Computed values

| crystal | space group | system | functional | remark | result | measured |
|---|---|---|---|---|---|---|
| rhombohedral MgSc2HfO6 | R-3 | - | hybrid DFT (HSE06) | - | calculated minimum direct band gap 6.529 eV | - |
| BeHgS2 | P-4m2 | -2.25% uniaxial strain along [001] | DFT (PBEsol) | - | volume per atom 19 Å3/atom | - |
| tetragonal Nb2Pd | P4/nmm | pressurized to 2 GPa | CHGNet 0.3.0 (machine-learned potential) | - | softest optical mode frequency at q = 0 (negative if unstable) 70.65 cm^-1 | - |
| rhombohedral YLiAu4 | R3m | - | r²SCAN-L | - | density of states N(E) averaged over approximately EF ± 0.2 eV 0.512 states/eV per atom | - |
| monoclinic Ag2B2STe2Se | C2 | - | DFT (PBEsol) | - | formation enthalpy 0.0 eV atom⁻¹ | - |
| Ti3In | I4/mmm | +2% uniaxial strain along [001] | DFT (r2SCAN) | without LO-TO splitting | maximum zone-center phonon frequency (no LO-TO splitting) 273 cm^-1 | - |
| monoclinic ZnSiPSb | Cc | -1.5% biaxial strain parallel to (001) | r²SCAN+D3(BJ)-ATM | doubtful | relative permittivity εr (electronic contribution, averaged over directions) 12.25; direction-averaged n(0) 3.500 | - |
| trigonal B3AlP2Sb2 | P3m1 | - | DFT (r2SCAN) | without LO-TO splitting | maximum zone-center phonon frequency (no LO-TO splitting) 799 cm^-1 | - |
| Fe2Ga | I4/mcm | - | WC | doubtful: it includes the strain energy of another functional's geometry | formation enthalpy 0.1 eV atom⁻¹ | - |
| tetragonal CaHgF4 | P4/mmm | 1/1 superlattice | PET-MAD-S 1.6 (machine-learned potential) | - | formation enthalpy -3.0 eV atom⁻¹ | - |
| orthorhombic AgCuAl2 | Cmme | - | DFT (r2SCAN) | - | electrical resistivity at 300 K 10 uOhm cm | - |
| Ag2HgGeS2Te2 | Fmm2 | - | DFT (PBEsol) | - | volume per atom 27 Å3/atom | - |
| rhombohedral BaS | R3m | constrained to the SrS lattice | evGW0@PBEsol | - | calculated minimum direct band gap 3.442 eV | unstrained BaS (phase not stated): smallest direct gap = 3.94 eV (2 K, at X) |
| hexagonal HfPdZn4 | P6/mmm | - | DFT (r2SCAN) | - | basal-plane resistivity due to electron-phonon scattering at 300 K 20.52 uOhm cm; e-ph resistivity at 300 K (I ∥ c) 14.42 uOhm cm; electron-phonon coupling constant λ 0.319; average distance an electron travels between collisions at 300 K 9.794 nm | - |
| tetragonal CdIn2Te4 | I4/m | - | PET-OMAD-S (machine-learned potential) | - | softest optical mode frequency at q = 0 (negative if unstable) 30.29 cm^-1 | - |
| tetragonal SrAg2S2 | I41/amd | +2% axial strain along [110] at fixed cross-section | DFT (r2SCAN) | without LO-TO splitting | maximum zone-center phonon frequency (no LO-TO splitting) 336 cm^-1 | - |